With vdW-DF-cx+U, we obtain for trigonal Ba₃CaFeRuO₉ (space group P3m1) (remark: doubtful: it includes the strain energy of another functional's geometry) a mixing enthalpy with respect to P3̄m1 Ba₃CaRu₂O₉ and P3̄m1 Ba₃CaFe₂O₉ of 8.582 meV per atom.